Computed values

Q: What does RPBE//rev-vdW-DF2 give for transfer of the CH₃C(CH)CHC(CH₂)CH₃ ligand from adsorbed Ru(CH₃C(CH)CHC(CH₂)CH₃) to the Ru(0001) surface, giving Ru* and CH₃C(CH)CHC(CH₂)CH₃*?
A: The activation barrier from the adsorbed reactant is 0.71 eV.

Task: estimate the harmonic transition-state theory on optB88-vdW//rev-vdW-DF2 result for transfer of one H atom from adsorbed cyclo[CH(SiH)CHCHCHCH] to the surface, giving cyclo[CH(Si)CHCHCHCH]*, on the silicon-terminated (111) facet of NiSi₂ (remark: the same calculation in rev-vdW-DF2 missed its lab check on barriers).
Answer: log10 of the forward rate constant in s⁻¹ (200 °C) 5.9, log10 of the forward rate constant in s⁻¹ (300 °C) 7.2, log10 of the forward rate constant in s⁻¹ (400 °C) 8.1 and log10 of the backward rate constant in s⁻¹ (300 °C, per site at unit coverages) 8.1

Task: estimate the ωB97M(2)//PBE0-D3(BJ) result for the gas-phase reaction SiHMe3 + H2O → SiHMe2(OH) + CH4.
Answer: reaction enthalpy at 298 K -99.7 kJ/mol

Task: estimate the r2SCAN ΔSCF on r2SCAN+rVV10 geometries result for a surface Ta atom (bonded to 5 N, and to O of the adsorbate; level with the adsorbate-free surface's top heavy atom; one of 2 alike) beside reacted O2 (split into 2 × O (on Ta)) on distorted cubic TaN(100) without adsorbates (coverage 0.65 per nm²) (remark: its lab check passed, but had no case like this; the thin slab distorts; the surface is metastable, as it has a lower form; the slab is probably too thin, so it may be 0.4 eV off; other products may be lower).
Answer: core-level Ta 4f7/2 binding-energy shift (relative to the substrate's own line) 0.51 eV, initial-state part of the Ta 4f7/2 shift (relative to the substrate's own line) -0.04 eV and final-state (screening) part of the Ta 4f7/2 shift (relative to the substrate's own line) 0.55 eV